Relaxed structures from a DFT study of Co at the Σ5 (001) twist grain boundary in fcc Cu

They can include metastable forms and reference structures, such as a clean host or a free molecule. Learned potentials proposed many of the starting structures, and made any amorphous part.

A bicrystal and its third vector (CoCu74, net moment 2 μB), relaxed in r2SCAN:
75
Lattice="5.6536 0 0.0059 0 5.6536 -0.0026 -2.7937 -0.5389 27.4364" pbc="T T T"
Cu 1.97 0.352 0.183
Cu 4.273 1.345 0.188
Cu 0.79 2.518 0.19
Cu 5.45 4.822 0.181
Cu 2.564 2 1.923
Cu 4.79 3.116 1.921
Cu 1.448 4.228 1.921
Cu 3.677 5.344 1.92
Cu 0.294 0.843 1.984
Cu 1.998 0.277 3.725
Cu 4.244 1.41 3.725
Cu 0.859 2.548 3.724
Cu 3.121 3.672 3.734
Cu -0.272 4.794 3.724
Cu 0.293 0.842 5.51
Cu 2.555 1.975 5.517
Cu 4.818 3.105 5.52
Cu 1.425 4.238 5.52
Cu 3.689 5.364 5.521
Cu 1.99 0.28 7.307
Cu 4.253 1.406 7.308
Cu 0.86 2.539 7.307
Cu 3.123 3.669 7.31
Cu -0.269 4.801 7.318
Cu 0.297 0.851 9.102
Cu 2.557 1.972 9.095
Cu -0.834 3.096 9.103
Cu 1.435 4.235 9.103
Cu 3.68 5.366 9.102
Cu -0.269 4.802 10.842
Cu 2 0.303 10.909
Cu 4.228 1.414 10.908
Cu 0.891 2.529 10.907
Cu 3.116 3.641 10.905
Cu 0.217 0.824 12.649
Cu -0.753 3.125 12.639
Cu 1.407 4.31 12.642
Cu 3.708 5.28 12.647
Co 2.567 1.971 12.894
Cu -0.247 4.803 14.586
Cu 3.094 0.305 14.811
Cu 0.909 1.474 14.804
Cu -1.389 2.481 14.804
Cu 2.087 3.662 14.798
Cu 1.433 -0.291 16.541
Cu -0.795 0.826 16.544
Cu 0.319 3.135 16.539
Cu 3.742 4.249 16.543
Cu 2.586 1.983 16.598
Cu 3.153 0.278 18.341
Cu 0.884 1.417 18.344
Cu -1.361 2.547 18.344
Cu 2.022 3.683 18.345
Cu -0.237 4.806 18.353
Cu 1.458 -0.281 20.136
Cu -0.804 0.85 20.136
Cu 2.588 1.98 20.126
Cu 0.328 3.112 20.147
Cu -1.933 4.242 20.137
Cu 3.153 0.286 21.919
Cu 0.895 1.409 21.928
Cu -1.377 2.544 21.929
Cu 2.033 3.677 21.929
Cu -0.237 4.815 21.933
Cu 1.484 -0.27 23.734
Cu -0.827 0.843 23.731
Cu 2.598 1.956 23.735
Cu 0.33 3.109 23.67
Cu -1.944 4.266 23.731
Cu 0.822 1.433 25.474
Cu -1.346 2.617 25.467
Cu 2.004 3.611 25.47
Cu -0.171 4.784 25.462
Cu -2.491 0.288 25.689
Cu 0.346 3.121 27.403
